Simulation summary

tetragonal SrSe₃ (strontium selenide) in P4/n, temperature: 300 by r²SCAN+rVV10 => c-axis lattice thermal conductivity at 300 K from the Boltzmann transport equation with r2SCAN 1.12 W/m-K
trigonal Li₆BiTe₂ (lithium bismuth telluride) in P-3m1 by r²SCAN+D4 => modulus of rigidity 7 GPa, Young's modulus (Y) 20 GPa
trigonal Ti₇Ge₂N₁₀ in P-3m1 by DFT (r2SCAN) => reflectivity difference ΔR between polarisations at λ = 800 nm 1 points
Re3OsN in P63mc, (0001) surface by DFT-PBEsol => E_surf 1.7 J/m2
zinc blende boron arsenide by an optimally tuned hybrid (PBE-based) => tuned SR EXX fraction 24.1 %, spread of the Wannier function used for tuning 2.79 Å²
monoclinic Ti₅N₂ (titanium nitride) in C2/c, (31-1)-oriented surface by DFT (r2SCAN) => E_surf 2.5 J/m2
hexagonal NbTcSi (niobium technetium silicide) in P-62m by DFT (r2SCAN) => volume 15 Å3/atom
hexagonal CaZn₃ON₂ in P6₃mc by a learned potential, on a structure that the potential relaxed and DFT didn't => equilibrium volume V_0 from ML force field relaxation only (no DFT relaxation) 12.35 Å3/atom, ΔE_f with both energy and relaxation from an ML potential instead of DFT -0.813 eV/atom, MLIP energy above competing phases (MLIP-relaxed structure, no DFT relaxation) 146 meV/atom
monoclinic In₂P₂O₇ in P2₁/c by r²SCAN+rVV10 => density 4.24 g/cm³, formation energy ΔE_cp relative to the most competing phases 54 meV/atom, cohesive energy E_c 5.10 eV/atom
WC-type tantalum arsenide, wavelength: 1240, thickness: 10 by r²SCAN+rVV10, from the optical spectrum => plasma frequency of the Drude term 1.92 eV
rock-salt SnSe in Fm-3m by r²SCAN+rVV10 => density 6.13 g/cm³, cohesive energy E_c 3.52 eV/atom, N(E_F) 0.01 per eV per atom [experiment: SnSe (Pnma): cohesive energy 619 kJ/mol (heats of formation); SnSe (orthorhombic, Pnma): density 6.18 g/cm³]
orthorhombic MgZr₂N₃ (magnesium zirconium nitride) in Pnma by DFT (r2SCAN) => volume 12 Å3/atom
orthorhombic AgCuB₂Se₄ in P222₁ by hybrid DFT (HSE06) => calculated E_g 2.4 eV
hexagonal PaB₁₂ (protactinium boride) in P6₃/mmc, (11-21)-oriented surface by DFT (r2SCAN) => E_vac − E_F 4.5 eV
rhombohedral BaSn₃S₄ (barium tin sulfide) in R3, (10-11)-oriented surface by r²SCAN+rVV10 => E_surf 0.4 J/m2
rhombohedral YBi₆S₄ (yttrium bismuth sulfide) in R-3m by Meep, on r²SCAN => polarization extinction ratio (PER) of the wire grid at 365 nm 39.8 dB, wire-grid polarizer transmittance at 365 nm 63 %